Simulation summary

formula & symmetry & theory & result \\
\hline
orthorhombic ZrMoP2 & No. 44 & r2SCAN & density 6.31 g/cm³; energy above competing phases 115 meV/atom; cohesive energy 5.54 eV/atom; states at Fermi level 0.17 per eV per atom \\
hexagonal TmPt2Al & No. 194 & r2SCAN & density 13.47 g/cm³; energy above competing phases 18 meV/atom; states at Fermi level 0.50 per eV per atom \\
tetragonal cesium tin bromide & - & r2SCAN & density 4.17 g/cm³; energy above competing phases -6 meV/atom; cohesive energy 2.95 eV/atom \\
triclinic TlTaBr8 & No. 2 & r²SCAN+rVV10 & density 5.50 g/cm³; energy above competing phases 34 meV/atom; cohesive energy 3.08 eV/atom \\